{"compound": "monoclinic CSi5", "space_group": "C2/m, No. 12", "system": "P-for-C substitution (P_C), 1 of 6 replaced", "method": "PET-OMAD-S (machine-learned potential)", "substitution energy E_sub [eV]": -0.9}